{"formula": "Al3AsN2", "sg": "I-4m2", "xc": "r²SCAN", "bulk modulus B0 [GPa]": 143}
{"formula": "CsGe2PdRb", "sg": "P-6m2", "xc": "GGA-PBEsol", "formation energy per atom [eV per atom]": 0.0}
{"formula": "Fe3CoMn2", "sg": "C2/m", "case": "-0.8% biaxial strain in the (001) plane", "xc": "GGA-PBEsol", "remark": "doubtful", "lattice constant a [angstrom]": 7.732, "b-axis lattice constant [angstrom]": 3.407, "cell parameter along the c axis [angstrom]": 4.919, "mass density [g/cm³]": 9.089, "mean NN distance [angstrom]": 2.416, "shortest bond length from Fe to its first coordination sphere [angstrom]": 2.421}
{"formula": "Al5Ga2Sb7", "sg": "R3m", "xc": "r²SCAN", "lattice constant a [angstrom]": 4.365, "cell parameter along the c axis [angstrom]": 74.74, "mass density [g/cm³]": 4.551, "mean NN distance [angstrom]": 2.669}
{"formula": "Ga2Mn", "sg": "P4/mmm", "xc": "r2SCAN+SOC", "density of states within about 0.2 eV of the Fermi energy [states/eV per atom]": 0.399, "maximum spin magnetic moment on a single atom [μ_B]": 2.508, "maximum absolute m_orb over all atomic sites [μ_B]": 0.002}
{"formula": "LaB6", "sg": "P4/mmm", "case": "on the lattice of PuB6", "xc": "GGA-PBEsol", "bulk modulus B0 [GPa]": 208, "expt.": "unstrained LaB6 (CaB6 type, Pm-3m): bulk modulus = 164 GPa"}
{"formula": "tetragonal IrTi", "case": "uniaxial [110] strain of -1.6%", "xc": "HSEsol", "calculated energy band gap [eV]": 0.0, "expt.": "unstrained IrTi (phase not stated): band gap = 0 eV (a metal, no gap)"}
{"formula": "PbS4Sn2Zn", "sg": "P2/m", "xc": "GGA-PBEsol", "formation energy per atom [eV per atom]": -0.4}